r²SCAN predicts that Ag5Fe4Ga3Se12 [I-4] has a largest atomic moment of 3.58 μB, a magnetisation of 0.00 T, a size of the spin polarisation at Fermi level of 99 % and a lead of parallel spins over the best other order of -93 meV per magnetic atom. r²SCAN+rVV10 predicts that Nb₃S₄ [Pnnm, orthorhombic] has a largest atomic moment of 0.80 μB, a magnetisation of 0.00 T, a size of the spin polarisation at Fermi level of 0.00 % and a lead of parallel spins over the best other order of -53 meV per magnetic atom. r²SCAN gives Fe2Be [I4/mcm] a largest atomic moment of 2.67 μB, a magnetisation of 1.87 T, a size of the spin polarisation at Fermi level of 34 % and a lead of parallel spins over the best other order of 177 meV per magnetic atom. r²SCAN gives La3O3(O2)2 [P21/m] (remark: the magnetic order is undecided) a largest atomic moment of 0.42 μB, a magnetisation of 0.08 T and a lead of parallel spins over the best other order of 0.0 meV per magnetic atom. r²SCAN predicts that NbRu₂O₆ [Cmmm, orthorhombic] (remark: the magnetic order is undecided) has a largest atomic moment of 0.68 μB, a magnetisation of 0.00 T and a size of the spin polarisation at Fermi level of 0.00 %. r²SCAN+U predicts that VAlLaSrO₆ [I4̄, tetragonal] has a largest atomic moment of 0.77 μB, a magnetisation of 0.00 T and a lead of parallel spins over the best other order of -5.9 meV per magnetic atom. r²SCAN+rVV10 gives MoSn₃₀BaSe₃₂ [P1, triclinic] a largest atomic moment of 2.55 μB, a magnetisation of 0.00 T and a lead of parallel spins over the best other order of -6 meV per magnetic atom. r²SCAN+rVV10 gives CdCa₉SiAs₁₀ [P6̄, hexagonal] a largest atomic moment of 0.64 μB, a magnetisation of 0.04 T, a size of the spin polarisation at Fermi level of 28 % and a lead of parallel spins over the best other order of 10 meV per magnetic atom. GGA-PBEsol predicts that Ti2Cr7FeAs6S2 [P-1] (remark: the magnetic order is undecided) has a largest atomic moment of 1.45 μB, a magnetisation of 0.08 T, a size of the spin polarisation at Fermi level of 11 % and a lead of parallel spins over the best other order of 1 meV per magnetic atom. r²SCAN gives Ca₁₅RhO₃₂ [C2, monoclinic] (remark: the magnetic order is undecided) a largest atomic moment of 1.82 μB, a magnetisation of 0.06 T and a lead of parallel spins over the best other order of 0.0 meV per magnetic atom. r²SCAN predicts that dicalcium ferrite [Pnma, orthorhombic] has a largest atomic moment of 3.74 μB, a magnetisation of 0.00 T and a lead of parallel spins over the best other order of -303.7 meV per magnetic atom. Experiment gives it an ordered moment of 4.5 μB (for Fe, 4.2 K). r²SCAN predicts that Al₃Co₉Ti₄ [P4/mmm, tetragonal] (remark: the magnetic order is undecided) has a largest atomic moment of 2.17 μB, a magnetisation of 0.52 T, a size of the spin polarisation at Fermi level of 35 % and a lead of parallel spins over the best other order of 1 meV per magnetic atom.